Simulation summary

According to LDA, Re(Ti) in rock salt TiC (Fm-3m, #225) (1 of 16 replaced) (remark: doubtful: it includes the strain energy of another functional's geometry) has a substitutional energy of 1.84 eV. According to SCAN+rVV10, P(Ge) in alpha-cristobalite GeO2 (P41212, #92) (1 of 8 replaced) (remark: doubtful: it includes the strain energy of another functional's geometry) has a substitutional energy of -0.21 eV. According to PET-OMat-S (machine-learned potential), P(Sb) (site 1 of 3) in Pd3TiCa2Sb4 (C222, #21) (1 of 12 replaced) has a substitutional energy of 0.06 eV. According to PBEsol, Ta substituting for Ti in beta-Ti3Au (Pm-3n) (1 in 24) has a substitutional energy of 0.29 eV. At the r2SCAN level, Zn(Al) in A15 AlMo3 (1 of 8 replaced) shows a substitutional energy of 0.99 eV. According to r2SCAN+SOC, Bi(Mo) in WC-type MoC (1 of 18 replaced) (remark: doubtful: it includes the strain energy of another functional's geometry) has a substitutional energy of 7.94 eV. According to PBEsol, Sn(V) in VScO4 (Cmcm, #63) (1 of 6 replaced) has a substitutional energy of 6.37 eV. According to r2SCAN+D3(BJ)-ATM, Lu(Y) in Al3AuY3Ge2 (P31m, #157) (1 of 9 replaced) has a substitutional energy of 0.22 eV. According to PBEsol, S(N) (next to 3 Hf and 3 Sc) in Hf3Sc5N8 (R-3m, #166) (1 of 16 replaced) has a substitutional energy of 2.49 eV. At the MACE-MPA-0 (machine-learned potential) level, Fe(Al) in chalcopyrite AlAgTe2 (1 of 8 replaced) shows a substitutional energy of 1.52 eV. At the LDA level, Mg substituting for Mo in beta-MoB2 (R-3m) (1 in 8) (remark: doubtful: it includes the strain energy of another functional's geometry) shows a substitutional energy of 2.12 eV. At the N12 level, Cl substituting for S (site 1 of 3) in Ge2SSe (P3m1) (1 in 12) (remark: doubtful: it includes the strain energy of another functional's geometry) shows a substitutional energy of 0.26 eV. According to r2SCAN, Al substituting for Ga in Ca2Pt2Ga (P-1) (1 in 6) has a substitutional energy of -0.18 eV. At the PET-OMat-S (machine-learned potential) level, Zn substituting for Al (site 1 of 5) in In2Al5As6Sb (Cm) (1 in 10) shows a substitutional energy of 0.74 eV. According to SevenNet-0 (machine-learned potential), Pb substituting for As (5-fold site) in Ba2Ag4SbAs3 (C222) (1 in 9) has a substitutional energy of 0.64 eV. At the MACE-MPA-0 (machine-learned potential) level, S substituting for O in KTlO2 (R-3m) (1 in 26) shows a substitutional energy of 1.78 eV. At the MS0 level, Ru(Ti) in 1T-TiS2 (1 of 9 replaced) (remark: doubtful: it includes the strain energy of another functional's geometry) shows a substitutional energy of 4.10 eV. At the MACE-MPA-0 (machine-learned potential) level, Al(Co) in CoFe5Mn2 (I4/mmm, #139) (1 of 4 replaced) shows a substitutional energy of -0.93 eV. At the r2SCAN level, Li(Zr) (3-fold site) in hexagonal ZrO (P-62m, #189) (1 of 18 replaced) shows a substitutional energy of 2.60 eV. At the MACE-MPA-0 (machine-learned potential) level, Sc substituting for Cu in chalcopyrite CuGaS2 (I-42d) (1 in 10) shows a substitutional energy of -1.67 eV. According to HSE06, Ti(In) in InHgAsSe (R3m, #160) (1 of 7 replaced) (remark: doubtful: it includes the strain energy of another functional's geometry) has a substitutional energy of -0.17 eV. At the HSE06 level, Ge(Si) (next to 8 Nb and 2 Si) in Nb4TaSi3 (C2/c, #15) (1 of 12 replaced) shows a substitutional energy of 0.61 eV. At the r2SCAN level, Mo(Hf) in TiHfGe (P31m, #157) (1 of 9 replaced) shows a substitutional energy of 1.19 eV. According to LDA, P substituting for S (next to 3 Sn) in HfSnS2Se2 (C2/m) (1 in 8) (remark: doubtful: it includes the strain energy of another functional's geometry) has a substitutional energy of 2.07 eV.